r2SCAN+rVV10 predicts that Cs₂PdBr₆ (cesium hexabromopalladate(IV)) [P-3m1] has a calculated smallest valence-to-conduction band separation at the same k-point of 0.97 eV.